Task: estimate the HSE06 hybrid DFT result for Ag at the Ir position (Ag_Ir) in tetragonal Ir2HfSc in P4/mmm, No. 123 (on 1 of 16 sublattice sites).
Answer: substitution energy 2.10 eV

Task: estimate the SevenNet-0 (machine-learned potential) result for Li at the Ni position (Li_Ni) (next to 12 Ni) in tetragonal FeNi3 in P4/mmm, No. 123 (on 1 of 24 sublattice sites).
Answer: substitution energy -0.31 eV

Q: What does PBEsol+D3(BJ) give for N substituting for S (site 1 of 4) in 6R-TaS2 in R3m (1 in 16) (remark: doubtful: the cells may differ in a second way, such as a distortion that only some of them made, so their differences needn't come from the stated change)?
A: The substitution energy is 0.87 eV.

Q: What does PET-OMat-S+D3(BJ) (machine-learned potential) give for Y at the Sr position (Y_Sr) in cubic AuSrP in P213, No. 198 (on 1 of 8 sublattice sites)?
A: The substitution energy is -0.04 eV.

Task: estimate the optB86b-vdW result for Tl at the Al position (Tl_Al) (11-fold site) in delta-Al3Pd2 in P-3m1, No. 164 (on 1 of 27 sublattice sites) (remark: doubtful: it includes the strain energy of another functional's geometry).
Answer: substitution energy 1.63 eV

Task: estimate the optB86b-vdW result for Bi at the La position (Bi_La) in monoclinic LaSbO4 in C2/c, No. 15 (on 1 of 8 sublattice sites) (remark: doubtful: it includes the strain energy of another functional's geometry).
Answer: substitution energy 6.04 eV

Q: What does optB86b-vdW give for Cl at the Se position (Cl_Se) (site 2 of 5) in trigonal Zn3Cd3Se5Te in P3m1, No. 156 (on 1 of 15 sublattice sites) (remark: doubtful: it includes the strain energy of another functional's geometry)?
A: The substitution energy is 0.54 eV.

Q: What does r2SCAN meta-GGA give for Mo at the Ag position (Mo_Ag) in chalcopyrite AlAgTe2 (on 1 of 8 sublattice sites)?
A: The substitution energy is 2.79 eV.

Q: What does r2SCAN meta-GGA give for As at a substitutional site (As_Ti) (11-fold site) in omega-phase Ti (on 1 of 36 sublattice sites)?
A: The substitution energy is -1.52 eV.

Task: estimate the revTPSS result for Sb at the S position (Sb_S) (site 1 of 8) in trigonal SnZr2HfS8 in P3m1, No. 156 (on 1 of 24 sublattice sites) (remark: doubtful: it includes the strain energy of another functional's geometry).
Answer: substitution energy 2.05 eV

Task: estimate the DFT-LDA result for Te at the P position (Te_P) in orthorhombic B2NP in Pmc21, No. 26 (on 1 of 16 sublattice sites) (remark: doubtful: it includes the strain energy of another functional's geometry).
Answer: substitution energy 5.80 eV

Task: estimate the DFT (PBEsol) result for F at the O position (F_O) (next to 2 Ca and 3 In) in orthorhombic In2CaO4 in Cmcm, No. 63 (on 1 of 16 sublattice sites).
Answer: substitution energy -0.05 eV